Calculated properties

Within r²SCAN+SOC, ZrNbGe (I4/mmm) is found to have an electronic DOS in a window of about ±0.4 eV centered on the Fermi energy of 0.509 states/eV per atom.
Co2PtNiAlSi (I212121) (-1.5% biaxial strain in the (100) plane) was studied in SG4, where its electronic DOS in a window of about ±0.4 eV centered on the Fermi energy equals 0.973 states/eV per atom, its E(ε) − E(0) equals 5.057 meV/atom and its mean in-plane normal stress in the tension-positive convention equals -3.995 GPa.
Within DFT (r2SCAN), AlGa<sub>4</sub>Ni<sub>6</sub>Si (I4/mmm) is found to have an electronic DOS in a window of about ±0.4 eV centered on the Fermi energy of 0.380 states/eV per atom.
germanium arsenide (GeAs) (C2/m) was studied in r²SCAN+D3(BJ), where its electronic DOS in a window of about ±0.4 eV centered on the Fermi energy equals 0.047 states/eV per atom.
WTe<sub>3</sub>Se<sub>8</sub> (R-3m) (at 3 GPa) was studied in hybrid DFT (HSE06), where its electronic DOS in a window of about ±0.4 eV centered on the Fermi energy equals 0.302 states/eV per atom.
Pd<sub>3</sub>Zn<sub>6</sub>Ir<sub>2</sub>Ru (Cmmm) was studied in DFT (PBEsol), where its electronic DOS in a window of about ±0.4 eV centered on the Fermi energy equals 0.561 states/eV per atom, its VRH shear modulus G equals 71.99 GPa, its VRH Young's modulus equals 192.3 GPa, its highest phonon frequency at q = 0 for the cell used in the calculation equals 241.0 cm-1, its Hill-averaged Poisson ratio equals 0.336 and its polycrystalline longitudinal sound velocity equals 4.864 km/s.
Within SCAN+rVV10, Hf<sub>3</sub>Se<sub>2</sub> (I4/mmm) is found to have an electronic DOS in a window of about ±0.4 eV centered on the Fermi energy of 0.335 states/eV per atom.
Sc<sub>2</sub>GeSe (C2/m) was studied in hybrid DFT (HSE06), where its electronic DOS in a window of about ±0.4 eV centered on the Fermi energy equals 0.141 states/eV per atom.
La<sub>2</sub>SbS (C2/m) was studied in DFT (PBEsol), where its electronic DOS in a window of about ±0.4 eV centered on the Fermi energy equals 0.455 states/eV per atom and its highest phonon frequency at q = 0 for the cell used in the calculation equals 195.2 cm-1.
CuPt<sub>2</sub>W (Cmmm) was studied in optB88-vdW, where its electronic DOS in a window of about ±0.4 eV centered on the Fermi energy equals 0.509 states/eV per atom.
Within hybrid DFT (HSE06), Rh<sub>5</sub>CoNb<sub>2</sub> (I4/mmm) is found to have an electronic DOS in a window of about ±0.4 eV centered on the Fermi energy of 0.403 states/eV per atom and an enthalpy of mixing ΔH<sub>mix</sub> from the Pm-3m end members NbRh<sub>3</sub> and NbCo<sub>3</sub> of 20.16 meV/atom.
Rb<sub>2</sub>LiN (P-4m2) was studied in rev-vdW-DF2, where its electronic DOS in a window of about ±0.4 eV centered on the Fermi energy equals 0.658 states/eV per atom and its highest phonon frequency at q = 0 for the cell used in the calculation equals 451.8 cm-1.
Within GAM, Fe<sub>2</sub>YSi<sub>2</sub> (Fmmm) is found to have an electronic DOS in a window of about ±0.4 eV centered on the Fermi energy of 1.031 states/eV per atom.
Within BLYP+U, IrAsO<sub>4</sub> (I4<sub>1</sub>md) is found to have an electronic DOS in a window of about ±0.4 eV centered on the Fermi energy of 0.359 states/eV per atom, a DOS spin polarization near E<sub>F</sub> of -10.17 % and a largest on-site spin moment of 0.163 Bohr magnetons.
Within hybrid DFT (HSE06), Hf<sub>4</sub>Zr<sub>4</sub>SiGe<sub>3</sub> (I4mm) (on the lattice of Zr4Ti4SiGe3) is found to have an electronic DOS in a window of about ±0.4 eV centered on the Fermi energy of 0.491 states/eV per atom.
SnRhCa (P4/nmm) was studied in hybrid DFT (HSE06), where its electronic DOS in a window of about ±0.4 eV centered on the Fermi energy equals 0.474 states/eV per atom.